First-principles data

HSE06 + one-dimensional multiphonon theory predicts that Rh on Hf's site in monoclinic HfO2 (P21/c) (net spin 1 μB at charge -2 and 0 μB at charge -3, in a metastable form at charge -3) (remark: a lower electronic state was found; one vibration describes it poorly; depends on where the coupling is taken; such values missed their lab check badly, and real capture can be far faster) has a direct multiphonon-emission cross section for conduction-band electron capture at room temperature, q = -2 of 1.3e-21 cm², a direct multiphonon-emission cross section for conduction-band electron capture at 450 K, q = -2 of 2.9e-20 cm², an electron capture coefficient C_n at room temperature by direct multiphonon capture, initial charge state -2 of 1.3e-14 cm³/s and an apparent activation energy for thermally activated electron capture, from σ_n(T) near 300 K, capture at charge -2 of 0.22 eV.